First-principles data

r²SCAN+rVV10 run on 80TeO2·10Li2O·10Nb2O5 glass (remark: a learned potential made the glass) finished: harmonic heat capacity (500 K) = 0.484 J/(g K), harmonic heat capacity (600 K) = 0.499 J/(g K)